First-principles data

Within r2SCAN, HfSeS [P3m1] is found to have a net magnetic moment μ of 0.00 μB per atom. rhombohedral Cu2TeBr6 [R-3] was studied in r2SCAN+rVV10, where its net magnetic moment μ equals 0.00 μB per atom. hexagonal RaBaNi2O6 [P-6m2] was studied in r2SCAN, where its net magnetic moment μ equals 0.00 μB per atom. orthorhombic ZnAsP [Pna21] was studied in r2SCAN, where its net magnetic moment μ equals 0.00 μB per atom. Within r2SCAN+rVV10, monoclinic CsSnBr2F [P21/c] is found to have a net magnetic moment μ of 0.00 μB per atom. cubic PtSiSb [P213] was studied in r2SCAN, where its net magnetic moment μ equals 0.00 μB per atom. Within HSE06, trigonal Al2Si2O7 [P-31m] is found to have a net magnetic moment μ of 0.00 μB per atom. Within r2SCAN, orthorhombic SrMoO2N [Pmma] is found to have a net magnetic moment μ of 0.00 μB per atom. rhombohedral UMoO6 [R3] was studied in r2SCAN+rVV10, where its net magnetic moment μ equals 0.00 μB per atom. Within r2SCAN, Sr3ZnSb2O9 [P-3m1] is found to have a net magnetic moment μ of 0.00 μB per atom. Within r2SCAN, orthorhombic RbTiF5 [Pmmn] is found to have a net magnetic moment μ of 0.00 μB per atom. Within r2SCAN, orthorhombic PdAs2 [Pnnm] is found to have a net magnetic moment μ of 0.00 μB per atom. rhombohedral RbRhTe2 [R-3m] was studied in r2SCAN+rVV10, where its net magnetic moment μ equals 0.00 μB per atom. Within r2SCAN, orthorhombic Cs2BeTiO4 [Pnma] is found to have a net magnetic moment μ of 0.00 μB per atom. Within r2SCAN+rVV10, orthorhombic In2Te3 [Pmmn] is found to have a net magnetic moment μ of 0.00 μB per atom. hexagonal Li3B4C4 [P-6m2] was studied in r2SCAN+rVV10, where its net magnetic moment μ equals 0.00 μB per atom.